When SnHfO3 (R-3) (-1.5% biaxial strain in the (0001) plane) is calculated with PBE0@PBE, the calculated minimum direct energy gap is 4.847 eV.
We ran DFT-PBE on an atomically thin sheet of HfTiSe₂Te₂ and found that its unit-cell edge length a is 3.763 angstrom, its unit-cell parameter b is 6.521 angstrom, its average nearest-neighbor distance ⟨d_NN⟩ is 2.669 angstrom, its vertical height h between the lowest and highest atoms is 3.354 angstrom, its minimum first-shell coordination distance d_min of Hf is 2.630 angstrom and its longest Hf bond length in the first coordination shell is 2.904 angstrom.